Within transition-state theory on HSE06-D3(BJ)//r2SCAN+rVV10, H2 adsorbed on a full inhibitor layer of butanoic acid (bound by nPrCOOH + OH* → C4H7O2* + H2O; 3.4 per nm²) on amorphous SiO2 surface with an OH density of 4.1 nm⁻² (in-plane cell area 1.45 nm²) (remark: r2SCAN+rVV10 missed its lab check on layers' densities and losses; one patch of a glass that a learned potential made; the slab has a lower form) is found to have a molecular desorption activation energy from the local Arrhenius slope at 250 °C of 0.03 eV, a common logarithm of k_des in s⁻¹ for the molecularly adsorbed species leaving intact at 150 °C of 12.4, a common logarithm of k_des in s⁻¹ for the molecularly adsorbed species leaving intact at 250 °C of 12.5, a common logarithm of k_des in s⁻¹ for the molecularly adsorbed species leaving intact at 350 °C of 12.5 and a common logarithm of k_des in s⁻¹ for the molecularly adsorbed species leaving intact at 450 °C of 12.5. Within transition-state theory on ωB97M-V//r2SCAN+rVV10, (cyclopentadienyl)tris(dimethylamido)hafnium adsorbed on a full inhibitor layer of 1-hexyne (bound by BuCCH + OH* → C6H9* + H2O; 5.0 per nm²) on amorphous HfO2 with 6.7 OH per nm² (1.19 nm² cell) (remark: not checked against measurements; one patch of a glass that a learned potential made; with estimated vibrations) is found to have a molecular desorption activation energy from the local Arrhenius slope at 250 °C of 0.85 eV, a common logarithm of k_des in s⁻¹ for the molecularly adsorbed species leaving intact at 150 °C of 9.0, a common logarithm of k_des in s⁻¹ for the molecularly adsorbed species leaving intact at 250 °C of 11.0 and a common logarithm of k_des in s⁻¹ for the molecularly adsorbed species leaving intact at 350 °C of 12.3. Tris(acetylacetonato)ruthenium adsorbed on a full inhibitor layer of aniline (bound by aniline → C6H6N* + ½ H2; 1.9 per nm²) on bare (0001) face of ruthenium (in-plane cell area 1.57 nm²) was studied in transition-state theory on rev-vdW-DF2//r2SCAN+rVV10 (remark: not checked against measurements; it binds more strongly between the inhibitors; rates may be too high at low temperature; with estimated vibrations), where its molecular desorption activation energy from the local Arrhenius slope at 250 °C equals 0.77 eV, its common logarithm of k_des in s⁻¹ for the molecularly adsorbed species leaving intact at 150 °C equals 10.4 and its common logarithm of k_des in s⁻¹ for the molecularly adsorbed species leaving intact at 250 °C equals 12.2. MoO2Br2 adsorbed on a full inhibitor layer of butanethiol (bound by BuSH → C4H9S* + ½ H2; 6.1 per nm²), less one molecule per cell, on bare (110) face of tungsten (in-plane cell area 1.48 nm²) was studied in transition-state theory on r2SCAN+rVV10 (remark: not checked against measurements; it binds more strongly between the inhibitors; the adsorbed precursor is ionized, so this holds only at about one per cell; the reference layer relaxed to a lower form; with estimated vibrations), where its molecular desorption activation energy from the local Arrhenius slope at 400 °C equals 0.97 eV, its log10 of the prefactor of molecular desorption in s⁻¹ at 400 °C equals 17.0, its common logarithm of k_des in s⁻¹ for the molecularly adsorbed species leaving intact at 250 °C equals 7.6, its common logarithm of k_des in s⁻¹ for the molecularly adsorbed species leaving intact at 400 °C equals 9.7 and its common logarithm of k_des in s⁻¹ for the molecularly adsorbed species leaving intact at 550 °C equals 11.0. MoO2Cl2 adsorbed on a full inhibitor layer of iodoethane (bound by EtI → C2H5* + I*; 1.7 per nm²) on bare (100) face of TiN (in-plane cell area 1.78 nm²) was studied in transition-state theory on rev-vdW-DF2//r2SCAN+rVV10 (remark: not checked against measurements; with estimated vibrations), where its molecular desorption activation energy from the local Arrhenius slope at 400 °C equals 3.06 eV, its common logarithm of k_des in s⁻¹ for the molecularly adsorbed species leaving intact at 250 °C equals -10.4, its common logarithm of k_des in s⁻¹ for the molecularly adsorbed species leaving intact at 400 °C equals -3.8 and its common logarithm of k_des in s⁻¹ for the molecularly adsorbed species leaving intact at 550 °C equals 0.4. HfCl4 adsorbed on a full inhibitor layer of phenol (bound by phenol → C6H5O* + H*; 1.7 per nm²) on amorphous Si3N4 with 4.3 NH2 and 4.3 NH per nm² (1.16 nm² cell) was studied in transition-state theory on ωB97M-V//r2SCAN+rVV10 (remark: not checked against measurements; one patch of a glass that a learned potential made; the slab has a lower form; with estimated vibrations), where its molecular desorption activation energy from the local Arrhenius slope at 250 °C equals 2.10 eV, its common logarithm of k_des in s⁻¹ for the molecularly adsorbed species leaving intact at 150 °C equals -6.2, its common logarithm of k_des in s⁻¹ for the molecularly adsorbed species leaving intact at 250 °C equals -1.4 and its common logarithm of k_des in s⁻¹ for the molecularly adsorbed species leaving intact at 350 °C equals 1.8.